Simulation summary

* SrRh2 in P63/mmc: r²SCAN average Bader charge of Sr 1.28 e, average Bader charge of Rh -0.64 e
* Ca3S2Cl2 in C2/m: r2SCAN+rVV10 V/N 26 Å³ per atom
* Sc2V4Co3C3 in C2/c: r²SCAN n(Sc 3d) per atom summed over filled states 1.9, mean energy of the filled scandium 3d states measured from the Fermi level -2.49 eV, n(V 3d) per atom summed over filled states 3.9, mean energy of the filled vanadium 3d states measured from the Fermi level -2.62 eV, n(Co 3d) per atom summed over filled states 7.7, mean energy of the filled cobalt 3d states measured from the Fermi level -2.51 eV
* Cs2NpO2(SO4)2 in P21/c: r²SCAN E(VB) − E(VB−1) in the spin channel of the valence-band maximum 0.00 eV, absolute VBM↑–VBM↓ separation 0.62 eV
* Cs4IBr3 in Cmmm: r²SCAN r²SCAN bandgap excluding SOC 4.64 eV
* TaCoAl in P-62m: r²SCAN 400–700 nm absorption cross section per volume of a sphere in water in the small-particle limit 8.7 μm²/μm³, 700–1350 nm absorption cross section per volume of a sphere in water in the small-particle limit 2.3 μm²/μm³
* SeAtBr in P1: r2SCAN+rVV10 average Bader charge of Se 0.09 e, average Bader charge of At 0.24 e, average Bader charge of Br -0.33 e
* Li3Y2ScS6 in C2/m: r²SCAN energy spacing of the two uppermost valence bands 0.01 eV